First-principles data

tetragonal GeO2, interstitial vanadium diffusion, path: the lowest for long-range travel along one line, charge +3
functional: DFT (PBEsol)
remark: the supercell may bias an open shell's anisotropy; not checked against measurements
lowest principal value of the saddle's elastic dipole less the ground state's orientation average (positive if it expands the crystal): -1.6 eV
middle principal value of the saddle's elastic dipole less the ground state's orientation average (positive if it expands the crystal): 2.4 eV
highest principal value of the saddle's elastic dipole less the ground state's orientation average (positive if it expands the crystal): 2.4 eV